Computed values

When Cr3PtN in P-4m2, #115 is calculated with HSE12, the total magnetic moment per atom is 0.0 μB/atom.